At the DFT-PBEsol level, cubic intermetallic LaYPd6 (Fm-3m) shows a total magnetic moment per atom of 0.00 μB per atom.
According to DFT-r2SCAN, Pa2USn (P4/mmm) has a total magnetic moment per atom of 0.00 μB per atom.
At the DFT-r2SCAN level, Ga3VO7 (R3m) shows a total magnetic moment per atom of 0.00 μB per atom.
According to DFT-PBE, orthorhombic intermetallic Mn2Pt4HgGa (Cmmm) has a total magnetic moment per atom of 0.00 μB per atom.
According to DFT-r2SCAN, tetragonal niobium nickel beryllium silicide NbNi4Be2Si2 (I4/mmm) has a total magnetic moment per atom of 0.00 μB per atom.
According to r2SCAN+U, CrCl2 (R-3) has a total magnetic moment per atom of 0.00 μB per atom.
According to r2SCAN+rVV10, IrAsS (Pca21) has a total magnetic moment per atom of 0.00 μB per atom.
According to DFT-r2SCAN, monoclinic sodium lutetium sulfide NaLu5S8 (P2/m) has a total magnetic moment per atom of 0.00 μB per atom.